First-principles data

| compound | case | functional | remark | fraction of the conduction band edge state on germanium [%] | minority-spin CBM minus majority-spin CBM [eV] |
|---|---|---|---|---|---|
| Ge-doped InAlP2 (P-4m2, 6.25% of In sites substituted, 6.8×10²⁰ cm⁻³) | chemically ordered alloy, periodic neutral impurities, r2SCAN lattice of the undoped host, spin-orbit coupling neglected | LAK on r2SCAN geometries | not checked against measurements | 5.5 | 0.031 |